Computed values

## initially adsorbate-free p(2×2) asymmetric-dimer Si(100) slab with F added at an areal density of 13.5 nm⁻², one impact of a neutral 5 eV F atom, along the surface normal, aiming point 0.1 Å from the uppermost Si atom, trajectory missing F 0.8 Å above the top by 1.30 Å and F 0.6 Å above the top by 1.50 Å, 0 K slab, at the instant of maximum force on the projectile
RPBE on r²SCAN geometries results
remark: not checked against measurements; one trajectory, not a mean
potential energy V (zero for the slab at rest with the projectile far away): 1.08 eV